Simulation summary

At the HSE06-D3(BJ)//r2SCAN+rVV10 level, the etch step *GeCl2 + HCl(g) → *GeCl2-Cl + H (on 1 O) (HCl splitting its H-Cl bond; once the site has reacted with 2 HCl) on pristine (110) facet of rutile-phase GeO₂ (simulation cell of 1.07 nm²) (remark: not checked against measurements; sensitive to the slab's thickness) shows an activation barrier relative to the adsorbed reactants of 1.26 eV, a transition-state energy relative to the separated reactants of 0.73 eV and an overall activation energy (maximum energy increase from any state to any subsequent state) of 1.26 eV.
At the r2SCAN ΔSCF on r2SCAN+rVV10 geometries level, a C atom (in C9H24N3O3Zr; bonded to H, N, C and O) of the adsorbed product of the step O-Zr(NEtMe)3* + O3 → O-Zr(NEtMe)2(NMeCHMe-OOOH)* (earlier: Zr(NEtMe)4 binds at O-H and loses NEtMe as HNEtMe) on α-cristobalite SiO2(101) with 4.9 single silanols per nm² (coverage 0.61 per nm²) (remark: its lab check passed, but had no case like this; the product may have lower forms) shows a C 1s BE (vs. E_vac of the adsorbate-free surface, one-point calibration to experiment) of 292.00 eV.
According to CCSD(T)//ωB97X-D3(BJ), the gas-phase protolysis SnCl2F2 + HF → SnClF3 + HCl (remark: the same calculation in ωB97M-V missed its lab check on activation energies; its basis overbinds saddles with such heavy atoms, so the barrier is probably too low) has an enthalpy of activation at 298 K (singlet pathway, from separated reactants) of 57.2 kJ mol⁻¹.
According to HSE06 on r2SCAN geometries, an O atom (bonded to 3 In and 1 Zn at 2.07 to 2.21 Å) in amorphous indium zinc oxide with an atomic In:Zn ratio of 2:1 (non-defective cell, melt-quench realization 6) (remark: such values missed their lab check; a learned potential made the glass) has a C_Q(¹⁷O) of -2.77 MHz.
According to r2SCAN, CdSe (F4̄3m, No. 216) (under [110] uniaxial tensile stress) has a strain energy at 1% tensile strain of 0.4 meV per atom, a strain energy at 2.5% tensile strain of 2.4 meV per atom, a strain energy at 5% tensile strain of 9.1 meV per atom, a strain energy at 7.5% tensile strain of 19.7 meV per atom, a strain energy at 10% tensile strain of 33.4 meV per atom and a strain energy at 12.5% tensile strain of 49.5 meV per atom.
According to harmonic transition-state theory on RPBE//rev-vdW-DF2, the surface reaction Al(N(CH₃)₂)3* -> Al(N(CH₃)₂)2* + N(CH₃)₂* on RuAl(100) with Al termination, precovered with 5.0 Cl per nm² (in-plane cell area 1.61 nm²) (remark: the layer rearranges into a higher form than its reference, and a lower one may exist; any barrier to entering the layer is left out; may be too fast, as any rise to the separated fragments isn't counted) has a log10 of the reactive sticking coefficient at 300 °C, neglecting site blocking by the layer of -14.1.
At the optB86b-vdW on r2SCAN geometries level, Si migration by the interstitial mechanism in IrO2 (P42/mnm) (remark: not checked against measurements) shows an Em along [001] of 0.96 eV, a 3D migration barrier of 1.23 eV and a formation energy of the highest transition state for Si migration, referenced to bulk Si of 1.88 eV.
At the r2SCAN level, an O atom (bonded to 3 In and 1 Zn; 3.81 Å from the defect) at an O vacancy (charge 0; the missing O was bonded to 1 Ga and 3 Zn; nearest metals Zn at 1.5 Å, Ga at 1.6 Å, Zn at 2.0 Å, Zn at 2.7 Å and Zn at 3.5 Å) in amorphous InGaZnO_x (In/Ga/Zn molar ratio 1/3/6) (remark: not checked against measurements; a learned potential made the glass; with the core hole its sign may differ) shows an O 1s binding energy shift in the initial-state approximation, relative to the O mean in the pristine film of -0.12 eV and an initial-state O 1s core-level binding energy shift relative to the same atom in the defect-free structure of 0.04 eV.